Formula, Space group, Method, Volume [Å³/atom]
Cs5HI4, P4/m, r2SCAN+rVV10, 43.9